Calculations on a neutral vacant aluminum site in orthorhombic V7Al (Cmmm) (32-atom cell) with PBEsol yield an electronic density of states near the Fermi level (within about 0.4 eV) of 1.264 states/eV per atom.